Calculated properties

At the harmonic transition-state theory on RPBE//rev-vdW-DF2 level, the reaction Ru(C2H5)Cp(CO)2* + O* → Ru(C2H5)Cp(CO)* + CO2* on Ru(0001) precovered with 5.0 O per nm² (1.59 nm² cell) (remark: the barrier may be too low, as DFT didn't follow the whole path; DFT didn't follow the whole path; may be too fast, as any rise to the separated fragments isn't counted) shows a log10 of the forward rate coefficient in s⁻¹ per surface site at 200 °C, for unit coverages of the reactants of -3.6, a log10 of the forward rate coefficient in s⁻¹ per surface site at 300 °C, for unit coverages of the reactants of -0.8 and a log10 of the forward rate coefficient in s⁻¹ per surface site at 400 °C, for unit coverages of the reactants of 1.1.